Calculated properties

Compound, Case, Method, Remark, Bond-averaged Cl-Al ICOHP for added Cl atoms with Al coordination number 1 [eV], "avg. Cl-Al bond order from ICOBI, added Cl on 1 Al"
initially clean AlN(10-10) after adsorption of 13.0 Cl atoms per nm², surface area of 0.93 nm² per cell, r²SCAN+rVV10, "a rebuilt layer, which a real surface needn't reach; from a provisional projection", -7.13, 0.86